HSE06-D3(BJ)//r2SCAN+rVV10 run on amorphous HfO2 with 6.7 OH per nm², reaction [C6H6N]* + GaMe3 → Me* + [C6H6N]GaMe2 (GaMe3 = trimethylgallium) at a full inhibitor layer of aniline (bound by aniline + OH* → C6H6N* + H2O; 4.2 per nm²), less one molecule per cell,, 1.19 nm² cell (remark: not checked against measurements; one patch of a glass that a learned potential made) finished: ΔE, separated reactants → separated products = 1.03 eV
ωB97M-V//r2SCAN+rVV10 run on amorphous SiO2 surface with an OH density of 4.1 nm⁻², MoO2Cl2 adsorbed on a full inhibitor layer of octylphosphonic acid (bound by OctPO3H2 + OH* → PC8H18O3* + H2O; 4.1 per nm²), 1.45 nm² cell (remark: not checked against measurements; one patch of a glass that a learned potential made; the slab has a lower form) finished: molecular adsorption energy, E(surface + molecule) − E(surface) − E(molecule) = -0.56 eV
transition-state theory on rev-vdW-DF2//r2SCAN+rVV10 run on bare (100) face of TiN, reaction [C5H7O2]* + Ru(cymene)(chd) → [C5H7O2]Ru(cymene)* + chd (Ru(cymene)(chd) = (1,3-cyclohexadiene)(p-cymene)ruthenium) at a full inhibitor layer of acetylacetone (enol) (bound by Hacac → C5H7O2* + ½ H2; 3.4 per nm²), less one molecule per cell,, 1.78 nm² cell, gas at 10 Pa (remark: not checked against measurements; a higher saddle may lie on the way; from a constrained structure, not a true saddle; with estimated vibrations) finished: log10 γ (γ = reaction probability per collision) at 250 °C = -30.5
transition-state theory on r2SCAN+rVV10 run on clean Ru(0001), reaction HfCl4 → HfCl3* + Cl* at a full inhibitor layer of butylsilane (bound by SiH3(nBu) → SiC4H10* + H2; 6.3 per nm²), less one molecule per cell,, 1.57 nm² cell, gas at 10 Pa (remark: not checked against measurements; from a constrained structure, not a true saddle; the inhibitors move aside, over an unknown barrier; the product can fall back, so it assumes a further step that takes 1 s; the reference layer relaxed to a lower form; the top may be a constrained point on the way into the layer; with estimated vibrations) finished: log₁₀ of the net reaction rate per surface site (s⁻¹) at 150 °C, side reactions ignored = -23.7, log₁₀ of the net reaction rate per surface site (s⁻¹) at 250 °C, side reactions ignored = -19.4, log₁₀ of the net reaction rate per surface site (s⁻¹) at 350 °C, side reactions ignored = -17.8
transition-state theory on rev-vdW-DF2//r2SCAN+rVV10 run on model Ru native oxide: disordered RuO2 overlayer on Ru(0001), 3.8 OH per nm², reaction [C4H12NSi]* + Ru(EtCp)2 → EtCp* + [C4H12NSi]Ru(EtCp)* (Ru(EtCp)2 = bis(ethylcyclopentadienyl)ruthenium) at a full inhibitor layer of bis(dimethylamino)dimethylsilane (bound by SiMe2(NMe2)2 + H* → SiC4H12N* + C2H7N; 1.9 per nm²), less one molecule per cell,, 1.57 nm² cell, gas at 10 Pa (remark: not checked against measurements; a structure isn't fully relaxed; from a constrained structure, not a true saddle; its electronic state is in doubt; one patch of a glass that a learned potential made; the final products' energy is unknown; with estimated vibrations) finished: log₁₀ of the net reaction rate per surface site (s⁻¹) at 150 °C, side reactions ignored = -51.1, log₁₀ of the net reaction rate per surface site (s⁻¹) at 250 °C, side reactions ignored = -41.5, log₁₀ of the net reaction rate per surface site (s⁻¹) at 350 °C, side reactions ignored = -35.0
transition-state theory on r2SCAN+rVV10 run on clean Cu(111), bis(ethylcyclopentadienyl)ruthenium adsorbed on a full inhibitor layer of 1,3-diisopropylimidazol-2-ylidene (bound by IiPr → IiPr*; 1.3 per nm²), 1.48 nm² cell (remark: not checked against measurements; with estimated vibrations) finished: E_a(molecular desorption, 250 °C) in the Arrhenius rate law = 0.69 eV, log10 of the prefactor of molecular desorption in s⁻¹ at 250 °C = 18.2, log10 of the rate constant for non-dissociative desorption in s⁻¹ at 150 °C = 10.0, log10 of the rate constant for non-dissociative desorption in s⁻¹ at 250 °C = 11.6, log10 of the rate constant for non-dissociative desorption in s⁻¹ at 350 °C = 12.6
transition-state theory on rev-vdW-DF2//r2SCAN+rVV10 run on bare W(110), reaction Mo(cht)(CO)3 → Mo(cht)(CO)2* + CO* (Mo(cht)(CO)3 = tricarbonyl(cycloheptatriene)molybdenum) at a full inhibitor layer of ethanol (bound by EtOH → C2H5O* + ½ H2; 6.7 per nm²), less one molecule per cell,, 1.48 nm² cell, gas at 10 Pa (remark: not checked against measurements; a higher saddle may lie on the way; a spectator ligand has slipped on or left its metal; from a constrained structure, not a true saddle; the reference layer relaxed to a lower form; with estimated vibrations) finished: log10 of the forward rate constant from the adsorbed state (s⁻¹) at 250 °C = -12.0
optB88-vdW//r2SCAN+rVV10 run on bare cubic TaN(100), distorted, HfCl4 adsorbed on a full inhibitor layer of (dimethylamino)trimethylsilane (bound by SiMe3(NMe2) → SiC5H14N* + ½ H2; 1.9 per nm²), less one molecule per cell,, 1.54 nm² cell (remark: not checked against measurements; its electronic state is in doubt; the ideal slab's distortion is peculiar to this cell) finished: molecular adsorption energy, E(surface + molecule) − E(surface) − E(molecule) = -2.96 eV